Simulation summary

Cu [Fm-3m], adsorbed atomic I on the (100) surface, unreconstructed, with the step along [011], on the vicinal (9 -1 1) surface with terraces 11.4 Å wide, one I per 7.6 Å of step, with I at the step, bonded to 2 Cu of the step's edge and 2 Cu of the terrace by DFT (PBEsol) -> z − z(unrelaxed step edge) 1.95 Å, lateral distance from the unrelaxed step edge (positive towards the lower terrace) -1.19 Å, minimum I-Cu distance 2.64 Å
Ru (ruthenium metal) [P6₃/mmc], tungsten impurity atom on the (0001) facet, unreconstructed vicinal (01-19) surface with alternating A and B steps, mean terrace width 10.5 Å, W substituting for an edge Ru atom of the close-packed B step (triangular microfacet), one W per 8.1 Å of step length by DFT (PBEsol) -> z − z(unrelaxed step edge) -0.13 Å, lateral distance from the unrelaxed step edge (positive towards the lower terrace) -0.08 Å, minimum W-Ru distance 2.48 Å